1. an O vacancy in amorphous In-Zn oxide (In:Zn = 2:1), 168-atom sample no. 1, Fermi level at the conduction band minimum, against ½O2: HISS (remark: a learned potential made the glass; not checked against measurements) E_form,min + E_mig (long-range), charge +2 3.15 eV
2. hydrogen interstitial defect in a-In-Ga-O, In/Ga = 1/5, 180-atom sample no. 1, Fermi level at the conduction band minimum, against ½H2: DD-PBE0 (remark: a learned potential made the glass; the activation energy is too high, to judge by measurements) E_form,min + E_mig (long-range), charge +1 1.46 eV
3. missing oxygen atom in amorphous In-Ga-Zn oxide with In, Ga and Zn in the atomic ratio 3:2:1, 174-atom sample no. 5, Fermi level at the conduction band minimum, against ½O2: HISS (remark: a learned potential made the glass; not checked against measurements) E_form,min + E_mig (long-range), charge +2 4.58 eV
4. H_i in amorphous InGaZnO4 generated with a cooling rate of 3 K/ps, 168-atom sample no. 4, Fermi level at the conduction band minimum, against ½H2: HISS (remark: a learned potential made the glass; the activation energy is too high, to judge by measurements) E_form,min + E_mig (long-range), charge +1 0.79 eV
5. interstitial H in amorphous In-Ga-Zn oxide (In:Ga:Zn = 1:4:1), 174-atom sample no. 5, Fermi level at the conduction band minimum, against ½H2: r²SCAN (remark: a learned potential made the glass; the activation energy is too high, to judge by measurements) E_form,min + E_mig (long-range), charge +1 0.43 eV
6. hydrogen interstitial defect in a-In-Zn-O, In/Zn = 1/1, mean over samples, Fermi level at the conduction band minimum, against ½H2: DD-PBE0 (remark: a learned potential made the glass; the activation energy is too high, to judge by measurements) E_form,min + E_mig (long-range), charge +1 0.17 eV
7. an O vacancy in amorphous Ga-Zn oxide (Ga:Zn = 1:5), 150-atom sample no. 6, Fermi level at the conduction band minimum, against ½O2: DD-PBE0 (remark: a learned potential made the glass; not checked against measurements; corrected for the glass's own relaxation) E_form,min + E_mig (long-range), charge +2 4.85 eV
8. H interstitial in 1:2:1 (In:Ga:Zn) amorphous In-Ga-Zn oxide, 171-atom sample no. 4, Fermi level at the conduction band minimum, against ½H2: r²SCAN (remark: a learned potential made the glass; the activation energy is too high, to judge by measurements) E_form,min + E_mig (long-range), charge +1 0.20 eV
9. V_O in amorphous In-Zn-O (In:Zn = 1:3 at. ratio), mean over samples, Fermi level at the conduction band minimum, against ½O2: r²SCAN (remark: a learned potential made the glass; not checked against measurements) E_form,min + E_mig (long-range), charge +2 2.79 eV
10. hydrogen interstitial defect in a-In-Zn-O, In/Zn = 1/5, 150-atom sample no. 2, Fermi level at the conduction band minimum, against ½H2: r²SCAN (remark: a learned potential made the glass; the activation energy is too high, to judge by measurements) E_form,min + E_mig (long-range), charge +1 -0.18 eV
11. interstitial H in amorphous Ga-Zn oxide (Ga:Zn = 1:1), 162-atom sample no. 4, Fermi level at the conduction band minimum, against ½H2: HSE06 (relaxed in HSE06) (remark: a learned potential made the glass; the activation energy is too high, to judge by measurements) E_form,min + E_mig (long-range), charge +1 0.96 eV
12. hydrogen interstitial defect in a-Ga-Zn-O, Ga/Zn = 2/1, 168-atom sample no. 8, Fermi level at the conduction band minimum, against ½H2: HSE (remark: a learned potential made the glass; the activation energy is too high, to judge by measurements) E_form,min + E_mig (long-range), charge +1 1.17 eV
13. hydrogen interstitial defect in a-In-Ga-O, In/Ga = 2/1, 180-atom sample no. 6, Fermi level at the conduction band minimum, against ½H2: DD-PBE0 (remark: a learned potential made the glass; the activation energy is too high, to judge by measurements) E_form,min + E_mig (long-range), charge +1 0.56 eV
14. missing oxygen atom in amorphous In-Ga-Zn oxide with In, Ga and Zn in the atomic ratio 10:1:1, 177-atom sample no. 7, Fermi level at the conduction band minimum, against ½O2: HSE (remark: a learned potential made the glass; not checked against measurements; the highest saddle's energy is only estimated; corrected for the glass's own relaxation) E_form,min + E_mig (long-range), charge +2 2.32 eV
15. interstitial H in non-crystalline In2O3, 180-atom sample no. 6, Fermi level at the conduction band minimum, against ½H2: DD-PBE0 (remark: a learned potential made the glass; the activation energy is too high, to judge by measurements) E_form,min + E_mig (long-range), charge +1 0.04 eV
16. interstitial H in amorphous In-Ga-Zn oxide (In:Ga:Zn = 1:1:4), 156-atom sample no. 1, Fermi level at the conduction band minimum, against ½H2: HISS (remark: a learned potential made the glass; the activation energy is too high, to judge by measurements; the highest saddle's energy is only estimated) E_form,min + E_mig (long-range), charge +1 0.70 eV